PBEsol on HSE06 geometries gives an O vacancy (charge 0; 2.0 Å into the amorphous InGaZn4O7 from the interface; nearest its centre are Zn at 1.6 Å, Ga at 2.0 Å and Zn at 2.0 Å) in a stack of amorphous HfO2 on amorphous InGaZn4O7 (remark: atoms' shifts narrowly missed their lab check; one small model of the interface; includes a wider rearrangement of the stack; atoms move off their sites) an initial-state Zn 2p XPS shift produced by the defect at a single atomic site 3.2 Å from its center of 0.02 eV, an initial-state In 3d XPS shift produced by the defect at a single atomic site 3.3 Å from its center of 0.34 eV, an initial-state ΔBE(O 1s) due to the defect (single atom, lower ΔBE of 2 site types 3.3 Å from defect center) of -0.13 eV, a change in O 1s binding energy on introducing the defect (initial-state model, single atom, higher in value of 2 kinds of site 3.3 Å from the defect centre) of 0.19 eV, a mean initial-state O 1s core-electron binding energy shift (ΔCEBE) induced by the defect on 2 atoms lying 3.4 Å from its centre of 0.07 eV and an initial-state O 1s XPS shift produced by the defect at a single atomic site 3.5 Å from its center of 0.91 eV.
PBEsol on HSE06 geometries predicts that N on O's site with added H (charge +5; spin moment 1 μB; 0.9 Å into the amorphous InGaZnO4 from the interface; nearest its centre are Zn at 1.9 Å, O at 2.2 Å and Ga at 2.4 Å) in a stack of amorphous InGaZnO4 with an amorphous SiO2 overlayer (model #2) (remark: atoms' shifts narrowly missed their lab check; one small model of the interface; includes a wider rearrangement of the stack; an unsure alignment; atoms move off their sites) has an initial-state Zn 2p XPS shift produced by the defect at a single atomic site 1.9 Å from its center of 1.35 eV, an initial-state O 1s XPS shift produced by the defect at a single atomic site 2.2 Å from its center of 2.79 eV, an initial-state Ga 2p XPS shift produced by the defect at a single atomic site 2.4 Å from its center of 1.30 eV, an initial-state O 1s XPS shift produced by the defect at a single atomic site 2.6 Å from its center of 2.20 eV, an initial-state Si 2p XPS shift produced by the defect at a single atomic site 2.8 Å from its center of 1.29 eV and an initial-state O 1s XPS shift produced by the defect at a single atomic site 2.9 Å from its center of 3.36 eV.